First-principles data

monoclinic HfO2(001) between TaN(001) electrodes, Ta atom (bonded to 6 N at 2.02 to 2.44 Å and 2 Ta at 2.72 to 2.76 Å; 2.0 Å into the electrode from the electrode's outer plane) in a stack by LAK ΔSCF on r2SCAN geometries (remark: atoms' shifts narrowly missed their lab check; one small model of the interface; the stack has a lower, rebuilt form) => Ta 4f core-level shift relative to the free TaF$_5$ molecule (solid BE from E$_F$, molecular BE from E$_{vac}$) -12.12 eV, relative Ta 4f binding energy (mean line inside the electrode set to zero) -0.25 eV